DFT results

Crystal	Case	Functional	Remark	Result
amorphous InGaO_x (In/Ga = 1/5)	O atom (bonded to 3 Ga at 1.83 to 1.88 Å), melt-quench model no. 3, without defects	HSE06 on r2SCAN geometries	such values missed their lab check; a learned potential made the glass	electric quadrupole coupling constant C_Q of the O-17 nucleus 6.07 MHz
amorphous indium gallium zinc oxide with an atomic ratio of In:Ga:Zn = 1:3:2	O atom (bonded to 1 Ga and 2 Zn; to 1 Ga and 3 Zn without the defect; 2.96 Å from the defect) at an O vacancy holding one H (charge +1; as H on metal; the missing O was bonded to 1 Ga and 3 Zn; nearest metals Zn at 1.9 Å, Zn at 1.9 Å, Ga at 2.4 Å, Zn at 3.0 Å and Ga at 3.4 Å)	LAK on r2SCAN geometries	such values missed their lab check; a learned potential made the glass	electric quadrupole coupling constant C_Q of the O-17 nucleus 4.09 MHz
amorphous indium gallium zinc oxide with an atomic ratio of In:Ga:Zn = 5:1:6	O atom (bonded to 2 In and 1 Zn; to 3 In and 1 Zn without the defect; 2.84 Å from the defect) at an O vacancy (charge +2; the missing O was bonded to 1 In and 2 Zn; nearest metals In at 2.2 Å, Zn at 2.7 Å, Zn at 2.8 Å, Zn at 2.8 Å and Zn at 3.0 Å)	LAK on r2SCAN geometries	such values missed their lab check; a learned potential made the glass; includes a lasting rearrangement of the glass	electric quadrupole coupling constant C_Q of the O-17 nucleus 2.56 MHz
amorphous Ga-Zn oxide (Ga:Zn = 1:2)	O atom (bonded to 2 Ga and 1 Zn at 1.84 to 1.89 Å), defect-free, quenched sample 4	HSE06 on r2SCAN geometries	such values missed their lab check; a learned potential made the glass	electric quadrupole coupling constant C_Q of the O-17 nucleus 5.17 MHz
amorphous InZnO_x (In/Zn = 2/1)	O atom (bonded to 3 In and 1 Zn at 1.97 to 2.25 Å), melt-quench model no. 6, without defects	r2SCAN	such values missed their lab check; a learned potential made the glass	electric quadrupole coupling constant C_Q of the O-17 nucleus 2.12 MHz; asymmetry η_Q of the quadrupole coupling tensor 0.40
amorphous indium gallium zinc oxide with an atomic ratio of In:Ga:Zn = 1:2:1	O atom (bonded to 1 In and 2 Ga; 3.83 Å from the defect) at an O vacancy holding two H (charge +2; as one H on metal and a hydroxyl; the missing O was bonded to 2 Ga and 1 Zn; nearest metals Ga at 1.6 Å, Zn at 2.7 Å, Ga at 2.8 Å, Ga at 2.8 Å and Ga at 3.1 Å)	r2SCAN	such values missed their lab check; a learned potential made the glass; the sign means little, as η is near 1	electric quadrupole coupling constant C_Q of the O-17 nucleus 4.35 MHz; asymmetry η_Q of the quadrupole coupling tensor 1
amorphous GaZnO_x (Ga/Zn = 2/1)	O atom (bonded to 2 Ga and 1 Zn; 3.17 Å from the defect) at interstitial H (charge -1; as a hydroxyl; nearest metals Zn at 2.3 Å, Ga at 2.5 Å, Ga at 3.1 Å, Zn at 3.4 Å and Ga at 3.4 Å)	LAK on r2SCAN geometries	such values missed their lab check; a learned potential made the glass; metals trap two of the electrons	electric quadrupole coupling constant C_Q of the O-17 nucleus 5.14 MHz
amorphous In-Ga oxide (In:Ga = 2:1)	O atom (bonded to 3 In and 1 Ga; 3.99 Å from the defect) at interstitial H (charge -1; as a hydroxyl; nearest metals In at 2.6 Å, In at 2.8 Å, In at 2.8 Å, In at 2.8 Å and Ga at 2.8 Å)	HSE06 on r2SCAN geometries	such values missed their lab check; a learned potential made the glass; metals trap two of the electrons, and in HSE06 such forms are almost never as stable as charge +1; includes a lasting rearrangement of the glass	electric quadrupole coupling constant C_Q of the O-17 nucleus 3.80 MHz